With LDA+SOC, we obtain for an isolated sheet of As (space group No. 164) (4-layer stack) a calculated E_gap of 0.00 eV. Experiment gives bulk As (grey amorphous) a band gap of 1.2 eV (300 K).
Calculations on neutral interstitial Cs in cesium bismuth chloride (Cs₂BiCl₅) (space group No. 107) (vs. pure elements, 32 atoms/cell) with HSE06 yield an energy of formation of -0.91 eV.
With HSE06, we obtain for a Ge-on-P substitution in ZnSnPSb (space group No. 9) (1 out of 8) a calculated widest band gap in the vicinity of the Fermi level of 0.585 eV and a calculated E_LUMO − E_HOMO of 0.000 eV.
With HSE06, we obtain for Hf2ZrCo (space group Cmc21) a ΔHf of -0.04 eV atom⁻¹.
With r2SCAN, we obtain for CdPo (space group No. 216) a ΔHf of -0.37 eV atom⁻¹.
Calculations on the (010) facet of yttrium scandium aluminum nitride (Y₃Sc₂AlN₆) (space group No. 12) (14.7-Å-thick slab) with r2SCAN yield an ionization potential of 2.88 eV.
Calculations on a C-on-B substitution (3-fold site) in niobium boride (Nb₃B₄) (space group No. 12) (1 out of 20) with PBEsol yield a substitution energy E_sub of 2.19 eV.
Calculations on SmRhO3 (space group Pnma) with r2SCAN-L yield a highest spin magnetic moment among all atomic sites of 4.917 Bohr magnetons.
With PBEsol+DMFT, we obtain for a Zr-on-Ti substitution in TiNbCo₅Al intermetallic (space group No. 123) (1 out of 4) a largest long-lived d-shell local moment in the paramagnetic state of 0.446 Bohr magnetons and a maximum equal-time d-shell moment of 1.738 Bohr magnetons.
Calculations on the (112̄0) facet of ordered Mg₀.₅Zn₀.₅S (space group No. 156) (3.9-Å-thick slab) with PBEsol yield a calculated minimum direct band gap of 3.331 eV.
Calculations on an In-on-Mg substitution in Ca₄MgAu intermetallic (space group No. 216) (1 out of 4) with r2SCAN yield a N(E) within ~0.4 eV of EF of 0.826 states/eV per atom.
Calculations on Ta substituting for Fe (next to 4 Fe and 4 Si) in Fe3Si (space group Fm-3m) (1 in 24) with r2SCAN+rVV10 yield a N(E) within ~0.4 eV of EF of 0.687 states/eV per atom, a spin polarisation in the vicinity of the Fermi level of -40.01 %, a total spin moment per cell of 49.49 Bohr magnetons and a highest spin magnetic moment among all atomic sites of 2.738 Bohr magnetons.
With r2SCANh, we obtain for zinc-blende BAs a calculated widest band gap in the vicinity of the Fermi level of 1.868 eV and a calculated E_LUMO − E_HOMO of 1.868 eV. In the lab, it shows a band gap of 1.82 eV (zincblende).
With HSE06, we obtain for SrCaAg intermetallic (space group No. 107) a N(E) within ~0.2 eV of EF of 0.692 states/eV per atom and an avg. Fermi velocity vF of 5.675 10⁵ m/s.
With HSE06, we obtain for zinc telluride (ZnTe) (space group No. 181) a calculated widest band gap in the vicinity of the Fermi level of 1.362 eV and a calculated E_LUMO − E_HOMO of 1.362 eV. As measured, ZnTe (zinc blende, F-43m) has a band gap of 2.25 eV.
With HISS, we obtain for neutral interstitial Al in HfPdNiAl intermetallic (space group No. 164) (cell size N_atoms = 32) a N(E) within ~0.4 eV of EF of 0.334 states/eV per atom.
With PBEsol, we obtain for a neutral Se vacancy in BaAl₂Se₂Te₂ (space group No. 66) (vs. pure elements, 28 atoms/cell) an energy of formation of 3.07 eV.
With HSE06, we obtain for a Mn-on-vanadium substitution in L10 VRh (1 out of 16) a substitution energy E_sub of 1.76 eV.
With r2SCAN, we obtain for the (112̄0) facet of Nb₄GeC₂Sb (space group No. 187) (4.9-Å-thick slab) a surface formation energy of 2.02 J/m^2.
Calculations on δ-Al3Ni2 (space group P-3m1) with HSE06 yield a N(E) within ~0.4 eV of EF of 0.215 states/eV per atom.
With HSE06, we obtain for Ir6Cu6Al11Ga (space group Cm) (far pair) (remark: doubtful: it includes the strain energy of another functional's geometry) a pair association energy (negative favors association) of 0.011 eV.
Calculations on a neutral Ge vacancy in niobium manganese germanide (Nb₂Mn₃Ge) (space group No. 166) (vs. pure elements, 24 atoms/cell) with r2SCAN yield an energy of formation of 3.77 eV.
Calculations on a neutral I vacancy (site 4 of 4) in TeI₄ (space group No. 2) (I-rich limit, 30-atom supercell) with optB88-vdW (remark: doubtful: it includes the strain energy of another functional's geometry) yield an energy of formation of 1.78 eV.
Calculations on the (112̄0) facet of Nb₂CN (space group No. 156) (7.7-Å-thick slab) with PBEsol yield a N(E) within ~0.2 eV of EF of 0.512 states/eV per atom.